Computed values

MACE-MPA-0 (machine-learned potential) predicts that LiMgPtSb [F4̄3m] has a V/N of 17 Å^3/atom.
MS0 predicts that CaV₂O₆ [C2/m] (-0.5% uniaxial strain along [010]) (remark: doubtful) has a hole effective mass (harmonic mean over directions) of 3.515 mₑ.
MS-PBEl gives Y₂Co₅As₂ [P4/mmm] a net magnetization of 0.2 μB per atom.
DFT (r2SCAN) gives La3BiSe2 [P-3m1] (+0.5% biaxial strain in the (0001) plane) an a-axis lattice constant of 4.480 Å, a c-axis length of 10.78 Å, a density of 6.945 g/cc, a ⟨dNN⟩ of 3.124 Å, a shortest Bi nearest-neighbour distance of 3.260 Å and a longest center-to-vertex distance in the Bi coordination polyhedron of 3.260 Å.